Task: estimate the r2SCAN+D3(BJ)-ATM result for a neutral Ga-on-In antisite in Nb4InGaB2 (P-6m2) (32-atom cell).
Answer: electronic density of states near the Fermi level (within about 0.4 eV) 0.303 states/eV per atom

Task: estimate the r2SCAN+D3(BJ) result for Cl_S (site 3 of 4) in S8 Sn3 Ta1 (C2/m) (1 out of 24).
Answer: electronic density of states near the Fermi level (within about 0.4 eV) 0.206 states/eV per atom

Task: estimate the GAM result for Ba2Si3 (Cmcm).
Answer: electronic density of states near the Fermi level (within about 0.4 eV) 0.520 states/eV per atom

Q: What does HSE06+D3(BJ) give for P substituting for Te (site 4 of 5) in Pt5S2Se3Te5 (P3m1) (1 in 15)?
A: The electronic density of states near the Fermi level (within about 0.4 eV) is 0.198 states/eV per atom.

Q: What does r2SCAN+D3(BJ) give for Hf_W in As2 W1 (C2/m) (1 out of 12)?
A: The electronic density of states near the Fermi level (within about 0.4 eV) is 0.372 states/eV per atom.

Q: What does HSE12s give for LaYSeS (R3m)?
A: The electronic density of states near the Fermi level (within about 0.4 eV) is 0.363 states/eV per atom.

Q: What does MVS give for Ge1 Pd3 Y4 (Pmm2)?
A: The electronic density of states near the Fermi level (within about 0.4 eV) is 0.645 states/eV per atom.

Task: estimate the DFT (PBEsol) result for V_C[0] in C2 Mo1 Si1 (P-4m2) (cell size N_atoms = 32).
Answer: electronic density of states near the Fermi level (within about 0.4 eV) 0.596 states/eV per atom

Q: What does optPBE-vdW give for Si4 Ti1 W1 (C2/m)?
A: The electronic density of states near the Fermi level (within about 0.4 eV) is 0.433 states/eV per atom.

Task: estimate the r2SCAN meta-GGA result for Ca_Ru[0] in C2 Ca1 Ru2 (I4/mmm) (cell size N_atoms = 25).
Answer: electronic density of states near the Fermi level (within about 0.4 eV) 0.349 states/eV per atom

Q: What does r2SCAN meta-GGA give for Co substituting for Ni in MoPt3Ni3 (P63/m) (1 in 12)?
A: The electronic density of states near the Fermi level (within about 0.4 eV) is 0.914 states/eV per atom, the near-EF spin polarization is -3.24 %, the total spin moment per cell is 1.728 μB and the maximum site-projected spin moment is 1.862 μB.

Task: estimate the r2SCAN+SOC result for a neutral Zn-on-Pt antisite in BaPtZn (P63/mmc) (36-atom cell).
Answer: electronic density of states near the Fermi level (within about 0.4 eV) 0.463 states/eV per atom

Q: What does HSE12s give for La substituting for Ta (6-fold site) in TaN (P-62m) (1 in 18)?
A: The electronic density of states near the Fermi level (within about 0.4 eV) is 0.109 states/eV per atom.

Task: estimate the vdW-DF3-opt2 result for Ni8 Ta5 (R-3m).
Answer: electronic density of states near the Fermi level (within about 0.4 eV) 0.774 states/eV per atom

Task: estimate the SOGGA11 result for a neutral Xe interstitial in SrAg2Al3 (P6/mmm) (36-atom cell).
Answer: electronic density of states near the Fermi level (within about 0.4 eV) 0.302 states/eV per atom

Task: estimate the HSEsol result for Ga_As in As1 Ni1 Pt5 (Pmmm) (1 out of 4).
Answer: electronic density of states near the Fermi level (within about 0.4 eV) 0.398 states/eV per atom, total spin moment per cell 0.000 μB and maximum site-projected spin moment 1.574 μB

Task: estimate the HSE06+D3(BJ) result for V_La[0] in I2 La1 (Cm) (cell size N_atoms = 36).
Answer: electronic density of states near the Fermi level (within about 0.4 eV) 0.587 states/eV per atom

Task: estimate the r2SCAN meta-GGA result for a neutral Ca vacancy (site 3 of 3) in Ca5Mg4Y (P4/mmm) (40-atom cell).
Answer: electronic density of states near the Fermi level (within about 0.4 eV) 1.018 states/eV per atom

Q: What does DFT (PBEsol) give for a neutral Mn-on-Fe antisite (site 2 of 2) in MnFe3N4 (I-42m) (32-atom cell)?
A: The electronic density of states near the Fermi level (within about 0.4 eV) is 0.801 states/eV per atom, the near-EF spin polarization is -3.16 %, the total spin moment per cell is 1.753 μB and the maximum site-projected spin moment is 0.705 μB.

Q: What does HSE06 hybrid DFT give for As_Ni[0] in As1 Nb4 Ni1 (P4/mcc) (cell size N_atoms = 24)?
A: The electronic density of states near the Fermi level (within about 0.4 eV) is 0.577 states/eV per atom.

Q: What does vdW-DF-C09 give for Cu1 Rh2 Si1 (P4/mmm)?
A: The electronic density of states near the Fermi level (within about 0.4 eV) is 0.476 states/eV per atom.

Q: What does r2SCAN meta-GGA give for V_Zn[0] (9-fold site) in Zn3 Zr2 (P4/mbm) (cell size N_atoms = 30)?
A: The electronic density of states near the Fermi level (within about 0.4 eV) is 0.526 states/eV per atom.

Task: estimate the SCAN+rVV10 result for Fe_Ni (next to 2 Co, 8 Ni and 2 Pd) in Co7 Ni5 Pd4 (Pmm2) (with 20% iron).
Answer: electronic density of states near the Fermi level (within about 0.4 eV) 0.840 states/eV per atom, near-EF spin polarization -68.00 %, total spin moment per cell 20.29 μB and maximum site-projected spin moment 3.003 μB

Q: What does r2SCAN+SOC give for Na_Sn in alpha-Sn (1 out of 32)?
A: The electronic density of states near the Fermi level (within about 0.4 eV) is 0.222 states/eV per atom.

Q: What does DFT (PBEsol) give for a neutral Hf interstitial in HfPd8Al2 (Immm) (33-atom cell)?
A: The electronic density of states near the Fermi level (within about 0.4 eV) is 0.305 states/eV per atom.

Task: estimate the HISS result for As1 Ba1 Ru1 (P4/nmm).
Answer: electronic density of states near the Fermi level (within about 0.4 eV) 0.452 states/eV per atom

Task: estimate the BEEF-vdW result for H_i[0] in Ga4 Ir1 La2 Pt3 (P-4m2) (cell size N_atoms = 30).
Answer: electronic density of states near the Fermi level (within about 0.4 eV) 0.568 states/eV per atom

Task: estimate the SCAN+rVV10 result for C_N (site 4 of 4) in N7 Ti4 Zr3 (R-3m) (with 4.76% carbon).
Answer: electronic density of states near the Fermi level (within about 0.4 eV) 0.370 states/eV per atom

Q: What does DFT (PBEsol) give for Al_Pt[0] in Al6 Cu1 Pt1 (P4/mmm) (cell size N_atoms = 32)?
A: The electronic density of states near the Fermi level (within about 0.4 eV) is 0.317 states/eV per atom.

Task: estimate the HSE06 hybrid DFT result for Al_Ga[0] (next to 1 Al, 8 Ga and 3 Y) in Al1 Ga4 Y1 (Pmma) (cell size N_atoms = 48).
Answer: electronic density of states near the Fermi level (within about 0.4 eV) 0.308 states/eV per atom

Task: estimate the DFT (PBEsol) result for CsCl-type PdIn.
Answer: electronic density of states near the Fermi level (within about 0.4 eV) 0.367 states/eV per atom

Task: estimate the mBEEF result for Al1 Co1 Pt1 Ti1 (I-4m2) (remark: doubtful: the average over energy may be far from the value at the Fermi level itself, and can even change the other way).
Answer: electronic density of states near the Fermi level (within about 0.4 eV) 0.462 states/eV per atom